Simulation summary

formula & symmetry & case & functional & remark & WF shift vs. the pristine surface [eV] \\
\hline
Rh (rhodium) & Fm-3m, No. 225 & atomic H_ads on the (111) face, unreconstructed stepped (332) surface, 12.3 Å wide terraces, close-packed B steps with triangular microfacets, H adsorbed in hcp hollows at the step every 8.0 Å, each bound to 1 edge Rh and 2 terrace Rh & PBEsol & converged only to about 0.04 eV & 0.03 \\